Simulation summary

PBEsol predicts that a Hf dopant on a Ti site in Ti2TaCo3 [P4/mmm] (1 in 8) has a DOS near EF (about ±0.4 eV) of 1.051 states/eV per atom.